{"formula": "Pnma Ni2Si(101) on P42/mnm GeO2(100)", "xc": "r2SCAN+rVV10", "shortest distance across [Å]": 1.62, "interface dipole [eV]": -0.77}
{"formula": "film of Ta(110) on LaP(100)", "xc": "r2SCAN+rVV10", "shortest distance across [Å]": 2.49, "interface dipole [eV]": 1.60}
{"formula": "film of Nb5Si3(100) on Y2Si2O7(110)", "xc": "r2SCAN+rVV10", "shortest distance across [Å]": 2.08, "interface dipole [eV]": 0.75}
{"formula": "P63/mmc Ti2AlC(0001) on P-3m1 Ge2As2Te5(0001)", "xc": "r2SCAN+rVV10", "shortest distance across [Å]": 2.64, "interface dipole [eV]": 0.54}